First-principles data

crystal	case	method	remark	O–Si distance of the forming or breaking bond in the activated complex [Å]	C–N distance of the forming or breaking bond in the activated complex [Å]	Si–N distance of the forming or breaking bond in the activated complex [Å]
amorphous Si3N4 surface with 4.3 NH2 nm⁻² and 4.3 NH nm⁻²	reaction Mo(CO)6 → MoC6O6(NH2)* (in which the surface's Si-N bond parts, with what it took from the surface in brackets) at a full inhibitor layer of butyltrihydroxysilane (bound by Si(nBu)(OH)3 + NH2* → SiC4H11O3* + NH3; 3.4 per nm²), less one molecule per cell,, 1.16 nm² periodic slab model	r2SCAN+rVV10	one patch of a glass that a learned potential made; the reference layer relaxed to a lower form; the slab has a lower form	1.84	1.41	2.29